[rVV10] HfSbTe4 (space group C2/m), sheet, 2 layers: cleavage energy E_cl = 0.5 J/m2